Computed values

We ran OFR2 on InAl3As2P2 in P3m1 (-1.5% uniaxial strain along [11-20]) and found that its calculated band gap is 1.50 eV.
We ran r²SCAN+rVV10 on ScGa2AlN4 in Pm (at 4 GPa) and found that its calculated band gap is 3.31 eV.
When C13H10N4O5 in No. 5 is calculated with HISS, the calculated band gap is 3.25 eV.
When GaCrF6 in No. 147 is calculated with MN15, the calculated band gap is 6.55 eV.
When TiTe in No. 187 is calculated with DFT (r2SCAN), the calculated band gap is 0.00 eV.
We ran HISS on NiCo4Fe in No. 191 (on the lattice of FeCo4Pt) and found that its calculated band gap is 0.00 eV.
When Ag2SiO3 in No. 19 (+1.5% biaxial strain in the (001) plane) is calculated with hybrid DFT (HSE06), the calculated band gap is 2.09 eV.
When Ni4Co in No. 87 (+4.5% shear strain between [110] and [001]) is calculated with DFT (r2SCAN), the calculated band gap is 0.00 eV.
When Tl3Ag5 in No. 12 (on the lattice of Ag5Al3) is calculated with DFT (r2SCAN), the calculated band gap is 0.00 eV.
We ran hybrid DFT (HSE06) on MnF2 in No. 139 and found that its calculated band gap is 5.30 eV. In the lab, MnF2 (rutile, P42/mnm) shows a band gap of 9.0 eV.
When SiO2 in P21/c (-2% biaxial strain in the (001) plane) is calculated with hybrid DFT (HSE06), the calculated band gap is 7.55 eV. When unstrained SiO2 (phase not stated) is measured, the band gap is 9.0 eV (300 K).
We ran DSH on C12H16CdN2O8 in C2/m and found that its calculated band gap is 6.80 eV.
When ordered CdSe0.4Te0.6 in No. 71 is calculated with DFT-PBEsol, the calculated band gap is 0.00 eV. In the lab, CdSe0.4Te0.6 (alloy) shows a band gap of 1.32 eV (minimum of gap versus composition).
We ran MS-PBEl on MgGaZn2 in No. 51 (-1% uniaxial strain along [001]) and found that its calculated band gap is 0.00 eV.
When W7Ta2 in No. 164 is calculated with hybrid DFT (HSE06), the calculated band gap is 0.00 eV.
We ran HSE06+D3(BJ) on ordered Zr0.5Ti0.5Se2 in No. 10 (-3% uniaxial strain along [010]) and found that its calculated band gap is 0.00 eV.
We ran DFT (r2SCAN) on orthorhombic BaSiO3 (-3.6% biaxial strain in the (100) plane) and found that its calculated band gap is 5.59 eV.
We ran r²SCANh on ordered In0.75Ga0.25Te0.25Se0.75 in No. 6 (Pm order with 28% unlike pairs) (remark: doubtful) and found that its calculated band gap is 0.78 eV.
We ran PBEsol+SOC on Ni3SnS4 in No. 215 and found that its calculated band gap is 0.00 eV.
When CTe2 in No. 60 (at 1.5 GPa) is calculated with HSE06+D3, the calculated band gap is 0.80 eV.
When Ag2MgGeSe4 in No. 42 is calculated with BLYP, the calculated band gap is 0.18 eV.
We ran HSEsol on NbSn2Se2S4 in C2/m (-0.75% biaxial strain in the (001) plane) and found that its calculated band gap is 0.00 eV.
We ran HSE06+D3 on Hf3Br2Cl4 in No. 156 and found that its calculated band gap is 1.13 eV.
We ran OFR2 on TiPt2Si6 in P-3m1 (on the lattice of TiNi2Si6) and found that its calculated band gap is 0.00 eV.
When MgTiCl6 in P3 is calculated with mBEEF, the calculated band gap is 1.81 eV.
We ran hybrid DFT (HSE06) on Co3Si in No. 194 (-3% uniaxial strain along [1-100]) and found that its calculated band gap is 0.00 eV. As measured, unstrained Co3Si (phase not stated) has a band gap of 0 eV (metallic, no gap).
When MoNbC2 in No. 187 is calculated with WC, the calculated band gap is 0.00 eV.
When Co2PdSi2 in P4/mbm is calculated with LDA (VWN), the calculated band gap is 0.00 eV.
We ran hybrid DFT (HSE06) on CuNb4Te8 in No. 216 (on the lattice of V4CuTe8) and found that its calculated band gap is 0.00 eV.
When ordered In0.5Ga0.5Te0.5S0.5 in No. 6 (Pm order with 0% unlike pairs) is calculated with HSE06+D3, the calculated band gap is 1.17 eV.
When InNi2U2 in No. 127 (+0.8% biaxial strain in the (001) plane) is calculated with DFT-PBEsol, the calculated band gap is 0.00 eV.
When Zn2Hg4MgTe7 in No. 44 is calculated with hybrid DFT (HSE06), the calculated band gap is 0.79 eV.